{"formula": "Fm-3m Al(111) on Pnma CuSbS2(001)", "xc": "r2SCAN+rVV10", "remark": "this method failed a lab check: work of separation", "work of separation [J/m^2]": 0.885}
{"formula": "I4/mmm In(101) on R3m MoS2(0001)", "xc": "r2SCAN+rVV10", "remark": "this method failed a lab check: work of separation", "work of separation [J/m^2]": 0.534}